Calculated properties

We ran HSE06 on r2SCAN geometries on an H atom (of a hydroxyl; nearest O at 0.979 and 1.81 Å; its O has Zn at 1.93 Å (which has 4 O), In at 2.13 Å (6 O), Zn at 2.17 Å (5 O)) at interstitial H (charge +1; as a hydroxyl; nearest metals Zn at 2.2 Å, Zn at 2.4 Å, In at 2.5 Å, Ga at 2.7 Å and Ga at 2.8 Å) in amorphous InGaZnO4 (a-InGaZnO4) (remark: such values missed their lab check, which had only other elements; a learned potential made the glass) and found that its C_Q (e²qQ/h) of ²H is 0.252 MHz and its quadrupolar asymmetry parameter η_Q is 0.05.